Task: estimate the r²SCAN-L result for LiCuIn2Se2S2 (space group C2).
Answer: enthalpy of formation -0.80 eV atom⁻¹

Q: What does HSE06 give for Ga₅Al₃P₈ (space group Amm2, #38) (-1% strain applied along the [001] axis)?
A: The unit-cell parameter a is 3.877 Å, the unit-cell parameter b is 15.51 Å, the unit-cell parameter c is 10.82 Å, the density is 3.459 g/cm^3, the average nearest-neighbor distance is 2.362 Å and the minimum first-shell coordination distance d_min of Ga is 2.363 Å.